First-principles data

formula, space group, theory, MAE per unit volume [MJ/m³], magneto-crystalline anisotropy energy E_MCA [meV per magnetic atom]
Ru-Mn-Sn compound Ru2MnSn, P4/mmm, r2SCAN + SOC, 0.019, 0.0073
CaV(CO3)2, R-3, r2SCAN + SOC, -0.034, -0.024
Ca3Fe2O5Br2, I4/mmm, r2SCAN + SOC, -0.30, -0.18
V-Mn-Al compound VMnAl, P3m1, r2SCAN + SOC, -0.19, -0.024